DFT results

BaSbAs2 [C2/m] | r²SCAN+rVV10 | nearest neighbours (As–As) 2.46 Å | nearest neighbours (Sb–As) 2.64 Å | nearest neighbours (Ba–As) 3.30 Å